MAX-phase Ta2GaC, Mn_Ta, 1 of 16 replaced
functional: r2SCAN
DOS near E_F (about ±0.4 eV): 0.334 states/eV per atom
spin polarization P close to the Fermi level: 1.83 %
net spin magnetisation per cell: 3.629 μB
maximum local spin moment: 3.420 μB

wurtz-stannite Li2CdGeO4, Zn_Cd, 1 of 4 replaced
functional: r2SCAN
median photon energy of the optical transitions: 10.19 eV

Ga4Al2P4SbAs in Cmmm
functional: r2SCAN
average volume per atom: 18.2 Å³ per atom

gadolinium boride GdB4 in P4/mbm, C_B (site 3 of 3), 1 of 32 replaced
functional: r2SCAN
DOS near E_F (about ±0.4 eV): 0.131 states/eV per atom
spin polarization P close to the Fermi level: -17.73 %
net spin magnetisation per cell: 55.91 μB
maximum local spin moment: 6.992 μB

gallium aluminum nitride Ga2Al5N7 in Imm2, C_N (site 2 of 4), with 14.3% carbon
functional: TASK
computed width of the largest electronic gap close to E_F: 2.447 eV
computed E_gap (HOMO-LUMO): 0.000 eV

ZnTe in F-43m, (110) surface, 8.6 Å film
functional: r2SCAN
computed lowest direct bandgap: 2.327 eV
observed: bulk ZnTe (F-43m): band gap 2.26 eV (298 K)

PtAg2 in P-3m1, (10-11) surface, 11.4 Å film
functional: r2SCAN
DOS near E_F (about ±0.2 eV): 0.368 states/eV per atom

yttrium indium iridium oxide Y3InIr4O14 in R-3m
functional: HSE06
formation energy referenced to the Fd-3m phases of Y2Ir2O7 and In2Ir2O7: -20.64 meV atom⁻¹

ordered Rb0.75K0.25InSbH in R3m
functional: PBEsol
formation energy referenced to the R3m phases of KInSbH and RbInSbH: 0.236 meV atom⁻¹

Ta-Nb-Pt compound Ta2Nb2Pt5 in Immm
functional: PET-OMat-S (machine-learned potential)
G_VRH: 64.35 GPa
aggregate Young's modulus Y (VRH): 175.8 GPa
maximum zone-centre phonon frequency ω_max of the modelled cell: 217.5 cm⁻¹
formation energy referenced to the I4/mmm phases of Ta4Pt5 and Nb4Pt5: 0.019 meV atom⁻¹
Poisson's ratio from the Hill-averaged bulk and shear moduli: 0.366
polycrystalline P-wave velocity: 4.245 km/s

normal spinel MgAl2O4
functional: HSE06
computed energy gap: 7.20 eV

La-Au-In-Ga compound LaAuInGa2, (100) film, thickness ≈ 9 Å, indexed as {100} in the underlying tetragonal cell, Tl substituted for the outermost Ga
functional: MS-B86bl
E_vac − E_F: 3.92 eV

Pt-Ni-Cu-Al compound PtNiCu2Al6 in P3m1, V_Al^{×} (site 3 of 6), vs. pure elements, 30 atoms/cell
functional: HSE06
remark: doubtful: it includes the strain energy of another functional's geometry
energy of formation: 1.82 eV

VW4O12 in I4/mmm, neutral V-on-W antisite, 34-atom cell, from the pure elements
functional: r2SCAN
remark: doubtful
energy of formation: -1.31 eV

Al4NP2As in Pmm2
functional: r2SCAN
computed width of the largest electronic gap close to E_F: 1.203 eV
computed E_gap (HOMO-LUMO): 1.203 eV

ordered Zn0.125Cd0.375Hg0.5Te in Cm
functional: HSE06
remark: doubtful: it includes the strain energy of another functional's geometry
formation energy referenced to the P3m1 phases of CdHgTe2 and ZnHgTe2: 1.062 meV atom⁻¹